Simulation summary

Q: What does r2SCAN give for In1 Mg1 N3 Si1 (space group P21, No. 4)?
A: The volume per atom is 12.1 Å3/atom.

Task: estimate the r2SCAN result for Al4 Co2 Mn1 Zn1 (space group R-3m, No. 166).
Answer: volume per atom 12.7 Å3/atom

Task: estimate the r²SCAN+rVV10 result for Bi5 Ru3 (space group P21/m, No. 11).
Answer: volume per atom 26.2 Å3/atom

Task: estimate the r²SCAN+rVV10 result for Bi1 F1 Ni1 O2 (space group Cc, No. 9).
Answer: volume per atom 12.5 Å3/atom

Q: What does r2SCAN give for In2 N4 W1 (space group R-3, No. 148) (spin polarisation off)?
A: The volume per atom is 16.7 Å3/atom.

Q: What does r2SCAN give for C2 Ni2 Sr1 (space group Pbam, No. 55)?
A: The volume per atom is 15.5 Å3/atom.

Q: What does r²SCAN+rVV10 give for Cu3 La1 Sb2 (space group P6/mmm, No. 191)?
A: The volume per atom is 20.2 Å3/atom.

Task: estimate the r2SCAN result for As1 Ga1 Hg1 Po1 (space group P3m1, No. 156).
Answer: volume per atom 29.9 Å3/atom

Task: estimate the r2SCAN result for Ge3 Mg10 O16 (space group R-3m, No. 166) (spin polarisation off).
Answer: volume per atom 9.9 Å3/atom

Q: What does r2SCAN give for Hf3 O5 (space group P21/m, No. 11)?
A: The volume per atom is 12.2 Å3/atom.

Task: estimate the r2SCAN result for Hf4PtSi5 (space group Pmmn).
Answer: volume per atom 16.2 Å3/atom

Task: estimate the r2SCAN result for Ag2GaBO4 (space group P-1).
Answer: volume per atom 11.2 Å3/atom

Q: What does r2SCAN give for Cs2Ag3HfF12 (space group C2)?
A: The volume per atom is 19.5 Å3/atom.

Task: estimate the r2SCAN result for Ir2 Si3 (space group Pbcn, No. 60).
Answer: volume per atom 15.7 Å3/atom

Task: estimate the r2SCAN result for SrAuSnF7 (space group Ima2).
Answer: volume per atom 15.1 Å3/atom

Task: estimate the r²SCAN+rVV10 result for Al1 Sb3 Zn3 (space group P42/nmc, No. 137).
Answer: volume per atom 25.9 Å3/atom